Calculated properties

tetragonal Sr₂Pd₃InGa₄ [No. 115]
functional: r²SCAN
optical reflectivity R at 450 nm: 56 %
optical reflectivity R at 550 nm: 63 %
optical reflectivity R at 633 nm: 67 %
optical reflectivity R at 650 nm: 68 %

tetragonal ScAg₄ [No. 87]
functional: r²SCAN
N_3d(EF) of Sc in states/(eV·Sc atom): 0.94
N_4d(EF) of Ag in states/(eV·Ag atom): 0.032